N_O + H near the interface of amorphous Al$_2$O$_3$ on amorphous InGaZnO$_4$, 2.5 Å deep in a-InGaZnO$_4$, measured from interface 1 by DFT-HSE06 (remark: one site in one model; includes a wider rearrangement of the stack; its depth differs with its charge; the passivant doesn't stay bonded at the defect; not checked against measurements) => passivation reaction energy (negative if exothermic) exchanging atoms with H2 molecules (Fermi level at mid-gap of amorphous InGaZnO4) -1.94 eV
an In dangling bond (backed by two As and one O) with added H near the interface of HfO2 on In-terminated InAs(001), 0.2 Å into the InAs from interface 1, the upper cation-terminated (001) face of InAs against HfO2 by HISS (remark: one site in one model; a lower structure may be missing; not checked against measurements) => passivation reaction energy (negative if exothermic) exchanging atoms with H2 molecules (Fermi level at mid-gap of InAs) 0.48 eV
V_O with added H near the a-SiO$_2$/a-InGaZnO$_4$ interface, 3.3 Å deep in a-InGaZnO$_4$, measured from interface 1 by HISS (remark: one site in one model; includes a wider rearrangement of the stack; a lower structure may be missing; the passivant doesn't stay bonded at the defect; its depth differs with its charge; not checked against measurements) => passivation reaction energy (negative if exothermic) exchanging atoms with H2 molecules (Fermi level at mid-gap of amorphous InGaZnO4) -1.66 eV
Si dangling bond (backed by two Si and one O) with added H near the interface of HfO2/nitrided SiO2 on Si(001), d = 0.4 Å into Si, interface 1: upper Si(001)/SiO$_2$ by DFT-HSE06 (remark: one site in one model; a lower structure may be missing; this method missed its lab check) => passivation reaction energy (negative if exothermic) exchanging atoms with H2 molecules (Fermi level at mid-gap of Si) -1.36 eV
an O vacancy with added H near the interface of amorphous HfO2 on amorphous In3GaZn2O8, 2.9 Å into the amorphous In3GaZn2O8 from interface 1 by DFT-r2SCAN (remark: one site in one model; includes a wider rearrangement of the stack; a lower structure may be missing; the passivant doesn't stay bonded at the defect; its depth differs with its charge; not checked against measurements) => passivation reaction energy (negative if exothermic) exchanging atoms with H2 molecules (Fermi level at mid-gap of amorphous In3GaZn2O8) -1.19 eV
substitutional W at the In site with added H near the interface between amorphous Al$_2$O$_3$ and bixbyite In$_2$O$_3$(001), in bixbyite In$_2$O$_3$, 0.9 Å from interface 1 by DFT-r2SCAN (remark: one site in one model; the passivant doesn't stay bonded at the defect; its depth differs with its charge; not checked against measurements) => passivation reaction energy (negative if exothermic) exchanging atoms with H2 molecules (Fermi level at mid-gap of bixbyite In2O3) -1.24 eV
•C≡Si3 center with H added close to the SiO$_2$/4H-SiC{0001} interface, C-face (000$\bar{1}$) 4H-SiC under study at interface 2 with SiO$_2$, defect depth 0.9 Å in the 4H-SiC by DFT-HSE06 (remark: one site in one model; a lower structure may be missing; this method missed its lab check) => passivation reaction energy (negative if exothermic) exchanging atoms with H2 molecules (Fermi level at mid-gap of 4H-SiC) -2.16 eV
V_O with added H near the a-Al$_2$O$_3$/a-InGaZn$_4$O$_7$ interface, 6.4 Å deep in a-InGaZn$_4$O$_7$, measured from interface 1 by DFT-HSE06 (remark: one site in one model; a lower structure may be missing; the passivant doesn't stay bonded at the defect; includes a wider rearrangement of the stack; not checked against measurements) => passivation reaction energy (negative if exothermic) exchanging atoms with H2 molecules (Fermi level at mid-gap of amorphous InGaZn4O7) -1.85 eV